Mg1 O4 Sc2 (Fd-3m, No. 227) by Boltzmann equation in r2SCAN => fractional contribution of intermode tunnelling to κph at room temperature from the phonon Boltzmann equation in r2SCAN 3.08 %, highest-to-lowest directional ratio of lattice thermal conductivity κl at room temperature obtained by solving the BTE with r2SCAN force constants 1.00, lattice contribution to the thermal conductivity along the least conducting axis at room temperature, calculated by solving the BTE with the r²SCAN functional 23.13 W/m-K, average frequency-normalised phonon linewidth at room temperature (Boltzmann transport, r2SCAN) 1.13 %, directionally averaged lattice contribution to the thermal conductivity at room temperature (DFT, r2SCAN) 23.13 W/m-K
cadmium carbodiimide (R-3m, No. 166) by Boltzmann equation in r2SCAN => fractional contribution of intermode tunnelling to κph at room temperature from the phonon Boltzmann equation in r2SCAN 8.13 %, highest-to-lowest directional ratio of lattice thermal conductivity κl at room temperature obtained by solving the BTE with r2SCAN force constants 1.66, lattice contribution to the thermal conductivity along the least conducting axis at room temperature, calculated by solving the BTE with the r²SCAN functional 5.22 W/m-K, average frequency-normalised phonon linewidth at room temperature (Boltzmann transport, r2SCAN) 4.52 %, directionally averaged lattice contribution to the thermal conductivity at room temperature (DFT, r2SCAN) 6.37 W/m-K
Ca2 In1 N4 P1 (P2₁, No. 4) by Boltzmann equation in r2SCAN => fractional contribution of intermode tunnelling to κph at room temperature from the phonon Boltzmann equation in r2SCAN 3.19 %, highest-to-lowest directional ratio of lattice thermal conductivity κl at room temperature obtained by solving the BTE with r2SCAN force constants 1.32, smallest principal value of the lattice thermal conductivity tensor at room temperature calculated with the r²SCAN functional 6.22 W/m-K, average frequency-normalised phonon linewidth at room temperature (Boltzmann transport, r2SCAN) 1.58 %, average lattice thermal conductivity at room temperature from the Boltzmann transport equation with r2SCAN 7.11 W/m-K
Cl1 I1 Pt1 Te1 (P2₁/m, No. 11) by Boltzmann equation in r2SCAN+rVV10 => fractional contribution of intermode tunnelling to κph at room temperature from the phonon Boltzmann equation in r2SCAN 9.00 %, highest-to-lowest directional ratio of lattice thermal conductivity κl at room temperature obtained by solving the BTE with r2SCAN force constants 3.99, minimum over directions of the lattice thermal conductivity (LTC) at room temperature using r²SCAN with a dispersion correction 0.93 W/m-K, mean phonon Γ/ω (r2SCAN+vdW, 300 K) 3.1 %, average lattice thermal conductivity at room temperature from the Boltzmann transport equation with r2SCAN 2.35 W/m-K